Calculated properties

With r²SCAN on HSE06 geometries, we obtain for Ti on Si's site next to interstitial N in 4H-SiC [P63mc] (4H polytype, charge 0, spin 1/2, on the quasi-cubic site of Si, about Cs symmetry, nucleus: Ti with 1 N at 1.92 Å and 4 C at 2.01 to 2.06 Å, part of the defect, 1.92 Å from the atom with the most spin) an integrated spin magnetization in the atom's Voronoi volume of -0.009 electrons.
Calculations on V_{O}–Si_{Hf} in ferroelectric orthorhombic HfO2 (charge +1, spin 1/2, on the O site with 4 Hf at a mean 2.18 Å, about C1 symmetry, nucleus: Hf with 6 O at 2.03 to 2.23 Å, 3.48 Å from the atom with the most spin) with r²SCAN on HSE06 geometries (remark: the electron may be partly the host's own) yield an integrated spin magnetization in the atom's Voronoi volume of 0.203 electrons.
With PBEsol on HSE06 geometries, we obtain for V_{O}–F_{O} in A-type La2O3 (charge -3, spin 1, on the O site with 6 La at a mean 2.73 Å and the O site with 4 La at a mean 2.39 Å, about C1 symmetry, nucleus: La with 5 O at 2.35 to 3.01 Å and 1 F at 2.91 Å, with the most spin) (remark: the ground state is unsure) an integrated spin magnetization in the atom's Voronoi volume of 0.350 electrons.
Calculations on a vacancy of Zr in ZrSiO4 [I41/amd] (charge -1, spin 1/2, about C1 symmetry, nucleus: Si with 4 O at 1.61 to 1.70 Å, 1.7 Å from the atom with the most spin) with r²SCAN on HSE06 geometries (remark: this charge is never the stable one; the state is in doubt) yield an integrated spin magnetization in the atom's Voronoi volume of -0.008 electrons.
With r²SCAN on HSE06 geometries, we obtain for Fe_{Si} in zinc-blende Si0.5Ge0.5 [F-43m] (an ordered alloy, charge 0, spin 2, about C3v symmetry, nucleus: Si with 4 Ge at 2.38 to 2.41 Å, 3.96 Å from the atom with the most spin, mean of 6 alike) (remark: a mean over unlike nuclei or directions) an integrated spin magnetization in the atom's Voronoi volume of 0.030 electrons.
With HSE06, we obtain for Ge on Si's site next to Mg on Si's site in β-Si3N4 [P63/m] (charge -1, spin 1/2, about Cs symmetry, nucleus: Si with 4 N at 1.72 to 1.73 Å, 1.73 Å from the atom with the most spin) an integrated spin magnetization in the atom's Voronoi volume of 0.005 electrons, a spin-up minus spin-down s occupation in the atom's PAW sphere of -0.003 electrons, a PAW-sphere p spin population of the atom of -0.007 electrons and an atomic d spin population ρ_d (PAW sphere) of 0.008 electrons.
With HSE06, we obtain for Ti_{i} in diamond-cubic Ge (at the measured lattice, charge +1, spin 3/2, about Td symmetry, nucleus: Ge with 4 Ge at 2.43 to 2.52 Å and 1 Ti at 2.57 Å, 2.57 Å from the atom with the most spin, mean of 4 alike) an integrated spin magnetization in the atom's Voronoi volume of 0.040 electrons, a spin-up minus spin-down s occupation in the atom's PAW sphere of -0.005 electrons, a PAW-sphere p spin population of the atom of -0.012 electrons and an atomic d spin population ρ_d (PAW sphere) of 0.016 electrons.
With HSE06, we obtain for Os_{Zr} in monoclinic ZrO2 [P2_1/c] (charge -3, spin 1/2, about C1 symmetry, nucleus: Zr with 7 O at 2.10 to 2.25 Å, 2.9 Å from the atom with the most spin) (remark: this charge is never the stable one) an integrated spin magnetization in the atom's Voronoi volume of -0.033 electrons, a spin-up minus spin-down s occupation in the atom's PAW sphere of -0.003 electrons and an atomic d spin population ρ_d (PAW sphere) of -0.023 electrons.